First-principles data

Sc3HfZn4 (P4/mmm); r2SCAN; volume per atom 18.2 Å³/atom